First-principles data

Task: estimate the PBE result for HfVN2 [#123] (ferromagnetic configuration) (remark: doubtful: it includes the strain energy of another functional's geometry).
Answer: formation energy from the elements -1.23 eV atom⁻¹

Task: estimate the PET-OMat-S+D3(BJ) (machine-learned potential) result for InAsAlN3 [#4].
Answer: formation energy from the elements -0.25 eV atom⁻¹

Task: estimate the PBE+D2 result for CuPt-ordered Ga2SbAs [#160] (remark: doubtful: it includes the strain energy of another functional's geometry).
Answer: formation energy from the elements -0.16 eV atom⁻¹

Q: What does AM05 give for TiTaSiGe [#47] (remark: doubtful: it includes the strain energy of another functional's geometry)?
A: The formation energy from the elements is -0.41 eV atom⁻¹.

Q: What does WC give for Bi2Se3 (bismuth triselenide) [#166] (remark: doubtful: it includes the strain energy of another functional's geometry)?
A: The formation energy from the elements is 0.01 eV atom⁻¹.
When it is measured, the formation enthalpy is -33.45 kcal/mol, or -0.2901 eV/atom (298 K, thermochemical measurement).

Task: estimate the PBEsol result for Sc4GaN5 [#166] (remark: doubtful: it includes the strain energy of another functional's geometry).
Answer: formation energy from the elements -1.70 eV atom⁻¹

Q: What does PBE give for Dy9Cr4B [#194]?
A: The formation energy from the elements is 0.20 eV atom⁻¹.

Task: estimate the PET-OMat-S (machine-learned potential) result for Cd6SnSe7 [#139].
Answer: formation energy from the elements -0.47 eV atom⁻¹

Q: What does PBE give for W2Ti2Si3Ge [#25] (remark: doubtful: it includes the strain energy of another functional's geometry)?
A: The formation energy from the elements is -0.24 eV atom⁻¹.

Task: estimate the LDA result for Pb2TiMoO6 [I4/m].
Answer: formation energy from the elements -2.24 eV atom⁻¹

Q: What does LDA give for InAlS3 [P63/mmc]?
A: The formation energy from the elements is -0.87 eV atom⁻¹.

Task: estimate the PBE result for Cs3FeF6 [#225].
Answer: formation energy from the elements -2.58 eV atom⁻¹

Q: What does r2SCAN give for In2AlP3 [#156]?
A: The formation energy from the elements is -0.47 eV atom⁻¹.

Q: What does SCAN give for Ag3SiP7 [#11] (remark: doubtful: it includes the strain energy of another functional's geometry)?
A: The formation energy from the elements is -0.06 eV atom⁻¹.

Task: estimate the PBEsol result for LiSbCr4O8 [#44].
Answer: formation energy from the elements -1.86 eV atom⁻¹

Q: What does PBEsol give for Ag3In4Sn [#6]?
A: The formation energy from the elements is 0.01 eV atom⁻¹.

Q: What does PET-OMAD-S (machine-learned potential) give for TaSi [#62]?
A: The formation energy from the elements is -0.53 eV atom⁻¹.

Q: What does PET-MAD-S 1.6+D3(BJ) (machine-learned potential) give for In5P2Sb3 [R3m]?
A: The formation energy from the elements is -0.21 eV atom⁻¹.

Q: What does r2SCAN give for WCrP4 [#8] (remark: doubtful: it includes the strain energy of another functional's geometry)?
A: The formation energy from the elements is -0.34 eV atom⁻¹.

Task: estimate the WC result for Nb7Fe6 [#166] (remark: doubtful: it includes the strain energy of another functional's geometry).
Answer: formation energy from the elements -0.15 eV atom⁻¹

Task: estimate the LDA result for Ge2SbPTe5 [#156].
Answer: formation energy from the elements -0.03 eV atom⁻¹

Task: estimate the LAK result for HfZrTiN3 [P3m1] (remark: doubtful: it includes the strain energy of another functional's geometry).
Answer: formation energy from the elements -1.80 eV atom⁻¹

Task: estimate the MACE-MPA-0 (machine-learned potential) result for magnesite (magnesium carbonate).
Answer: formation energy from the elements -2.22 eV atom⁻¹
In experiments on it, the formation enthalpy is -268 kcal/mol, or -2.32 eV/atom (298 K).

Task: estimate the PET-OMat-S (machine-learned potential) result for Cs5Ag3 [P3m1].
Answer: formation energy from the elements 0.08 eV atom⁻¹

Q: What does PET-OMat-S (machine-learned potential) give for Nb3AlC2 [P63/mmc]?
A: The formation energy from the elements is -0.55 eV atom⁻¹.

Q: What does PBE+D3 give for NaCuO2 (sodium cuprate(III)) [#63] (remark: doubtful: it includes the strain energy of another functional's geometry)?
A: The formation energy from the elements is -0.98 eV atom⁻¹.

Q: What does LDA give for Sc3FeBC3 [#8] (remark: doubtful: it includes the strain energy of another functional's geometry)?
A: The formation energy from the elements is -0.52 eV atom⁻¹.

Task: estimate the PBEsol result for WMoCo6 [P-6m2].
Answer: formation energy from the elements -0.11 eV atom⁻¹

Task: estimate the PBEsol+D3(BJ) result for TlGaSeTe [P-6m2].
Answer: formation energy from the elements -0.19 eV atom⁻¹

Task: estimate the PET-OMat-S (machine-learned potential) result for MnCdTe2 [#160] (remark: not the ground state).
Answer: formation energy from the elements -0.28 eV atom⁻¹

Task: estimate the r2SCAN result for InAl2NP2 [I-4m2] (remark: doubtful: it includes the strain energy of another functional's geometry).
Answer: formation energy from the elements -0.60 eV atom⁻¹

Q: What does PBE give for AuHgSn8 [C222]?
A: The formation energy from the elements is 0.01 eV atom⁻¹.